Calculated properties

With DFT (r2SCAN), we obtain for an O vacancy near the interface of monoclinic HfO2(001) on amorphous SiO2 (interface 1, 2.5 Å deep in monoclinic HfO2, 4 bonds to Hf) (remark: one site in one model; the same calculation in HSE06 missed its lab check) a transition level above valence band of monoclinic HfO2 (+2/0) of 2.78 eV and a transition level above valence band of monoclinic HfO2 (0/-1) of 4.26 eV.